Computed values

[GGA-PBEsol] layered hexagonal phase of AlN containing magnesium at 8.33% and zirconium at 8.33% of the cation sites, constrained to stay flat, epitaxially strained to the (0001) plane of the wurtzite phase at +1% biaxial strain, single Al40Mg4Zr4N48 SQS (remark: not checked against measurements): ΔE relative to the wurtzite film = 222.3 meV per formula unit